| Crystal | Space group | System | Method | Longitudinal elastic constant supplied to AMSET [GPa] |
|---|---|---|---|---|
| AsAuTe | C2/c | temperature: 600, bands: hse06, carriers: electrons, doping: 19 | strained cells' stresses (r²SCAN+rVV10) | 67 |
| B1 lead sulphide | - | temperature: 300, bands: hse06, carriers: holes, doping: 19 | strained cells' stresses (r²SCAN+rVV10) | 105 |
| As₃SbSi₂Zn₂ | C2 | - | strained cells' stresses (r²SCAN) | 130 |
| Au3SbS3 | R3c | temperature: 600, bands: hse06, carriers: electrons, doping: 19 | strained cells' stresses (r²SCAN+rVV10) | 65 |